Q: What does r2SCAN+rVV10 give for AuInI4 [#82]?
A: The band centre from the valence band top (filled shells, I 5p) is -2.19 eV.

Task: estimate the r2SCAN+rVV10 result for Cu2PuBr6 [#14].
Answer: sizes of spin moments (with spin-orbit coupling, Pu) 4.03 μB and net spin moment (with spin-orbit coupling) 3.87 μB per formula unit

Q: What does r2SCAN meta-GGA give for ScFeCo2Sb2 [#31]?
A: The states at Fermi level with spin-orbit coupling is 0.28 per eV per atom.

Task: estimate the r2SCAN meta-GGA result for Ba2Pd6AuSb [C2/m].
Answer: field gradient Vzz (Ba) -1.98 ×10²¹ V/m², field gradient's asymmetry (Ba) 0.78, quadrupole coupling size (Ba) 11.3 MHz, highest NQR line (Ba) 6.20 MHz, field gradient Vzz (Sb) -15.1 ×10²¹ V/m² and field gradient's asymmetry (Sb) 0.53